Simulation summary

## Ni1 Pd1 V1 (space group Imm2, no. 44)
PET-OMat-S (machine-learned potential) results
E_f: -0.2 eV/atom

## ordered Sn0.125Si0.375Ge0.5 (space group P-43m, no. 215), -0.75% biaxial strain in the (111) plane
GFN1-xTB (tight binding) results
strain energy E_s: 1.165 meV per atom
average in-plane normal stress (+ tensile, − compressive): -1.047 GPa

## RuCoAl2 (space group P4/mmm), +1% uniaxial strain along [110]
PET-OMat-S (machine-learned potential) results
strain energy E_s: 0.938 meV per atom
uniaxial normal stress (compression negative): 2.332 GPa

## Al1 As3 Ga2 (space group Imm2, no. 44), -1% biaxial strain in the (001) plane
PET-OMAD-S+D3(BJ) (machine-learned potential) results
strain energy E_s: 1.384 meV per atom
average in-plane normal stress (+ tensile, − compressive): -1.016 GPa

## Al2 As3 Ga1 (space group P3m1, no. 156), -1.2% biaxial strain in the (0001) plane
r2SCAN results
calculated bandgap energy: 1.7 eV

## ordered Mg0.5Cd0.5S0.5Se0.5 (space group P3m1, no. 156), -0.8% biaxial strain in the (10-10) plane
r2SCAN results
remark: without LO-TO splitting
highest phonon wavenumber at q = 0 (without LO–TO splitting): 310 cm⁻¹

## alpha-gallium oxide (space group R-3c, no. 167)
PBEsol results
energy per atom referenced to the C2/m structure: 8.69 meV per atom

## Hf1 N2 Nb1 (space group P-6m2, no. 187)
PBE results
DOS near E_F (about ±0.2 eV): 0.349 states/eV per atom
average band velocity magnitude at E_F: 4.525 10⁵ m/s

## Al4 Co1 Pt1 (space group P4/mmm, no. 123)
PBEsol results
mean atomic volume: 16 A^3/atom

## Au1 Pd1 Sn2 (space group P-3m1, no. 164), +2% uniaxial strain along [0001]
PBE results
DOS near E_F (about ±0.2 eV): 0.352 states/eV per atom
average band velocity magnitude at E_F: 9.546 10⁵ m/s
strain energy E_s: 2.106 meV per atom
uniaxial normal stress (compression negative): 1.753 GPa

## ordered Hf0.25Ti0.75O2 (space group Cm, no. 8), -1.2% biaxial strain in the (010) plane
SevenNet-l3i5+D3(BJ) (machine-learned potential) results
strain energy E_s: 3.631 meV per atom
average in-plane normal stress (+ tensile, − compressive): -3.894 GPa

## Hf1 Se4 V1, 2D sheet
PBEsol results
E_f: -0.9 eV/atom

## anti-CdI2-type Ti2O (space group P-3m1), at 6 GPa
GFN1-xTB (tight binding) results
DOS near E_F (about ±0.2 eV): 1.892 states/eV per atom
average band velocity magnitude at E_F: 0.834 10⁵ m/s

## tetragonal lead titanate (space group P4mm, no. 99), +1% biaxial strain in the (001) plane, other dimensions held
PBE0 results
calculated minimum vertical band gap: 4.682 eV

## ordered Cd0.75Zn0.25S0.25Se0.75 (space group Cm, no. 8), +3% biaxial strain in the (001) plane
PBEsol results
distance from Zn to its farthest first-shell neighbor: 2.487 Å
relative change in the (001) interplanar spacing: -3.527 %

## Pd3 Sn1 (space group P-6m2, no. 187), +2.4% biaxial strain in the (0001) plane, other dimensions held
PBE results
remark: doubtful
DOS near E_F (about ±0.2 eV): 0.826 states/eV per atom

## B5 Ga1 N5 P1 (space group P3m1, no. 156), -2.4% biaxial strain in the (0001) plane
PBE results
relative change in the (0001) interplanar spacing: 0.708 %

## Si1 Ta1 V1 (space group Pnma, no. 62)
PBE results
lattice parameter a: 6.570 Å
unit-cell edge length b: 3.397 Å
c: 7.905 Å

## W3GeSi5 (space group Imm2), -0.8% biaxial strain in the (001) plane
PBE results
lattice parameter a: 3.223 Å
unit-cell edge length b: 9.680 Å
c: 7.955 Å
density: 10.23 g/cm³
avg. NN distance r_NN: 2.603 Å
minimum distance from Ge to its nearest neighbors: 2.662 Å

## Cd2 O1 S1 (space group P3m1, no. 156), +3.6% biaxial strain in the (0001) plane
rev-vdW-DF2 results
strain energy E_s: 14.65 meV per atom
average in-plane normal stress (+ tensile, − compressive): 2.922 GPa

## ordered Hf0.5Zr0.5O2 (space group P-4m2, no. 115), -0.8% uniaxial strain along [001]
PBE results
lattice parameter a: 3.608 Å
c: 5.213 Å
density: 8.165 g/cm³
avg. NN distance r_NN: 2.075 Å
minimum distance from Hf to its nearest neighbors: 2.070 Å
distance from Hf to its farthest first-shell neighbor: 2.070 Å

## LiNbO3-type InFeO3, +1% biaxial strain in the (11-20) plane
PBEsol results
remark: not the ground state; doubtful
strain energy E_s: 1.285 meV per atom
average in-plane normal stress (+ tensile, − compressive): 2.029 GPa

## Ti3SiSe8 (space group C2/m), -0.8% biaxial strain in the (100) plane
PBEsol results
lattice parameter a: 11.14 Å
unit-cell edge length b: 7.073 Å
c: 6.214 Å
density: 5.450 g/cm³
avg. NN distance r_NN: 2.473 Å
minimum distance from Ti to its nearest neighbors: 2.465 Å

## ordered BiSbSe0.5S1.5Te, 2D sheet
HSE06 results
calculated bandgap energy: 1.4 eV